{"formula": "AuAsTe", "sg": "Cm", "xc": "PET-OMAD-S (machine-learned potential)", "incompressibility [GPa]": 48}
{"formula": "In5Ga2AsSb6", "sg": "Cm", "case": "Pb substituting for Ga (next to 1 As and 3 Sb), 1 in 6", "xc": "DFT (r2SCAN)", "lattice parameter a [Å]": 7.873, "b lattice parameter [Å]": 4.546, "unit cell dimension c [Å]": 25.96, "⟨d⟩ from the doped site to its 4 NNs [Å]": 2.920, "lattice volume change on a per-atom basis [%]": 1.796}
{"formula": "WPtCu(100) slab", "sg": "P4/nmm", "case": "thickness t = 5.5 Å", "xc": "DFT-LDA", "DOS within ~0.2 eV of EF [states/eV per atom]": 0.659}
{"formula": "NiNb2S4Se2", "case": "Te_S defect (next to 3 Nb) in a sheet, 1 out of 12", "xc": "hybrid DFT (HSE06)", "remark": "doubtful", "E_vac − EF [eV]": 5.4}
{"formula": "Li4NbSnF12", "sg": "C2/m", "xc": "DFT (PBEsol)", "remark": "doubtful: the average over energy may be far from the value at the Fermi level itself, and can even change the other way", "DOS within ~0.4 eV of EF [states/eV per atom]": 0.537}
{"formula": "Pt2AgSn4", "sg": "R-3m", "case": "Ga_Sn defect (4-fold site), 1 out of 16", "xc": "DFT (r2SCAN)", "lattice parameter a [Å]": 4.380, "unit cell dimension c [Å]": 27.74, "⟨d⟩ from the doped site to its 4 NNs [Å]": 2.662, "lattice volume change on a per-atom basis [%]": -1.331}
{"formula": "GaSBr", "sg": "Pmn2_1", "case": "two-dimensional (2D) nanosheet, thickness of 2 layers", "xc": "rVV10", "cleaving energy [J/m²]": 0.3}
{"formula": "AgIBr2(100) slab", "sg": "C2/m", "case": "thickness t = 14.7 Å", "xc": "DFT (r2SCAN)", "average nearest-neighbor distance ⟨dNN⟩ [Å]": 2.749, "slab thickness between the outermost nuclei [Å]": 13.70, "shortest interatomic distance d_min [Å]": 2.711}
{"formula": "La4Te2SeS5", "sg": "P1", "xc": "hybrid DFT (HSE06)", "calculated VBM–CBM gap [eV]": 0.8}
{"formula": "MgV2O6", "sg": "C2/m", "case": "Br_O defect (2-fold site), 1 out of 36", "xc": "N12", "net spin magnetization integrated over the cell [Bohr magnetons]": 1, "maximum local spin moment [Bohr magnetons]": 0.764}
{"formula": "SrZn2In", "sg": "R3m", "xc": "rev-vdW-DF2", "remark": "doubtful: it includes the strain energy of another functional's geometry", "E_form [eV atom⁻¹]": -0.2}
{"formula": "NbSnS2Se2", "sg": "P-3m1", "case": "Sb_Sn defect, 1 out of 4", "xc": "rVV10", "DOS within ~0.4 eV of EF [states/eV per atom]": 0.408}
{"formula": "Ca5VO6", "sg": "C2/m", "xc": "SOGGA", "remark": "not the ground state", "maximum local spin moment [Bohr magnetons]": 2.439}
{"formula": "MgAgCuIn", "sg": "F-43m", "xc": "DFT (PBEsol)", "C44 [GPa]": 58.54, "Poisson's ratio from the Hill-averaged bulk and shear moduli": 0.359}
{"formula": "Al3InGe4O14", "sg": "R-3m", "xc": "hybrid DFT (HSE06)", "volume per atom [Å³ per atom]": 9}
{"formula": "Pt2PdNi3(11-20) slab", "sg": "P3m1", "case": "thickness t = 4.0 Å", "xc": "hybrid DFT (HSE06)", "net magnetic moment μ [μB per atom]": 0.8}
{"formula": "NbPtSi(010) slab", "sg": "Pnma", "case": "thickness t = 3.8 Å", "xc": "hybrid DFT (HSE06)", "DOS within ~0.2 eV of EF [states/eV per atom]": 0.466}
{"formula": "Cs3KNiO4", "sg": "Cm", "xc": "DFT (PBEsol)", "volume per atom [Å³ per atom]": 22}
{"formula": "orthorhombic SiSe2", "case": "Li_Si defect, 1 out of 12", "xc": "SevenNet-l3i5+D3(BJ) (machine-learned potential)", "remark": "doubtful: it relaxed to a cell whose proportions differ from the given one's by over 8%", "energy of substitution [eV]": 1.1}
{"formula": "Co2PtNi", "sg": "I4/mmm", "xc": "hybrid DFT (HSE06)", "net magnetic moment μ [μB per atom]": 1.3}
{"formula": "Ag4Cu(100) slab", "sg": "Cmcm", "case": "thickness t = 4.0 Å", "xc": "hybrid DFT (HSE06)", "remark": "doubtful: it includes the strain energy of another functional's geometry", "γ_surf [J/m²]": 0.9}
{"formula": "Hf3ZrIr4Ni4", "sg": "Cm", "xc": "hybrid DFT (HSE06)", "DOS within ~0.4 eV of EF [states/eV per atom]": 0.523, "enthalpy of mixing ΔH_mix from the Cmcm end members HfIrNi and ZrIrNi [meV per atom]": 0.161}
{"formula": "In3Se4", "sg": "R-3m", "expt.": "a = 3.964, c = 39.59 Å (layered rhombohedral)", "xc": "r2SCAN+D3(BJ)", "lattice parameter a [Å]": 4.001, "unit cell dimension c [Å]": 38.13}
{"formula": "Ba2SrS3", "sg": "P-3m1", "case": "Y_Ba defect, 1 out of 18", "xc": "r2SCAN+D3(BJ)-ATM+SOC", "calculated widest band gap in the vicinity of the Fermi level [eV]": 2.548, "calculated HOMO-LUMO gap [eV]": 0.000}